Computed values

Task: estimate the optB86b-vdW result for Mn6FeCoNi4 [I4/mmm, tetragonal].
Answer: magnetization M 2.04 μ_B/atom

Q: What does r2SCAN give for Ga3SeP2 [Immm, orthorhombic]?
A: The compression modulus is 91 GPa.

Task: estimate the r2SCAN result for Pd3Ag3Sn2 [P-6m2, hexagonal].
Answer: calculated density 10.61 g/cm³, average nearest-neighbour interatomic distance 2.859 Å, cell length a 5.854 Å, unit-cell edge length c 4.644 Å and average distance from the Pd site to its 12 nearest neighbors 2.895 Å

Task: estimate the PBEsol result for Yb4Sb2O [I4/mmm, tetragonal] (in the Eu4Sb2O lattice) (remark: doubtful).
Answer: average nearest-neighbour interatomic distance 2.723 Å and average distance from the Yb site to its first coordination shell 2.481 Å

Task: estimate the CAM-B3LYP+SOC result for LaBiGa2O6 [R3].
Answer: computed minimum vertical band gap 6.816 eV, G_Hill 69.71 GPa, VRH Young's modulus 180.2 GPa, c11 291.3 GPa, c12 135.5 GPa and c13 65.61 GPa

Q: What does LDA give for TiRuCoGa [F-43m, cubic] (at 4 gigapascals)?
A: The DOS near EF (about ±0.2 eV) is 0.129 states/eV per atom.

Q: What does r2SCAN give for Mg3Se2Te [Imm2]?
A: The calculated density is 3.470 g/cm³, the average nearest-neighbour interatomic distance is 2.610 Å, the cell length a is 4.329 Å, the lattice constant b is 12.99 Å, the unit-cell edge length c is 6.100 Å and the average distance from the Mg site to its 4 nearest neighbors is 2.652 Å.

Q: What does PBEsol give for Cu2HgSnSTe2Se [Cm]?
A: The heat of formation is -0.18 eV/atom.

Task: estimate the r2SCAN-L result for Co2Al2Si [P-3m1].
Answer: heat of formation -0.49 eV/atom

Task: estimate the PBEsol result for CaZnGa2 [R-3m, rhombohedral].
Answer: computed bandgap energy 0.00 eV

Q: What does G0W0+BSE give for MgF2 [Pbcn]?
A: The binding energy of the lowest Q = 0 exciton is 1.697 eV, the first bright exciton energy EX is 10.46 eV and the refractive index n at 589 nm with electron-hole interaction is 1.379.
In the lab, MgF2 (P42/mnm) shows a refractive index of 1.34 (polycrystal, at 5000 nm).

Q: What does HSE06 give for InGa3Al4N8 [R3m, rhombohedral]?
A: The computed bandgap energy is 2.50 eV.

Q: What does HSE06 give for TiMoCN [P4mm]?
A: The heat of formation is -0.71 eV/atom.

Q: What does MS2 give for Rb [Fddd, orthorhombic]?
A: The DOS near EF (about ±0.2 eV) is 0.900 states/eV per atom and the mean Fermi velocity ⟨vF⟩ is 6.388 10⁵ m/s.

Q: What does r2SCAN give for HfVGe [P4/nmm, tetragonal]?
A: The out-of-plane (c-axis) ρλ product is 32.34 10⁻¹⁶ Ω m².

Q: What does vdW-DF3-opt1 give for ZrIr2Li [P4/mmm]?
A: The computed bandgap energy is 0.00 eV.

Task: estimate the PBEsol result for K2SrI4 [C2/m, monoclinic].
Answer: G_Hill 3.80 GPa, VRH Young's modulus 10.03 GPa, ν_VRH 0.318, longitudinal sound speed in the polycrystalline material 1.996 km/s and isotropic aggregate VS 1.031 km/s

Q: What does HSEsol+SOC give for Y2TaNbO8 [P2, monoclinic]?
A: The longitudinal sound speed in the polycrystalline material is 6.402 km/s, the isotropic aggregate VS is 3.451 km/s and the ΘD (elastic) is 502.6 K.

Task: estimate the HISS result for Ca2IrPt3 [R-3m, rhombohedral].
Answer: volume 18.3 Å^3/atom

Q: What does LAK give for MgZr [P-3m1]?
A: The volume is 24.1 Å^3/atom.

Task: estimate the r2SCAN result for LiLuPtSn [F-43m] (remark: doubtful).
Answer: electron effective mass 1.04 mₑ

Q: What does LDA give for Li3SiF7 [Cm]?
A: The electron effective mass is 0.75 mₑ.

Task: estimate the PET-OMAD-S (machine-learned potential) result for AlGeS2 [R-3m, rhombohedral].
Answer: c44 48.33 GPa, ν_VRH 0.196, longitudinal sound speed in the polycrystalline material 6.387 km/s, isotropic aggregate VS 3.929 km/s and ΘD (elastic) 479.9 K

Task: estimate the MACE-MPA-0 (machine-learned potential) result for Fe3Ge [Fm-3m, cubic] (uniaxial strain ε = +1.2% along [111]).
Answer: ΔE vs. the undeformed cell 1.507 meV/atom and uniaxial stress (tension positive) 3.316 GPa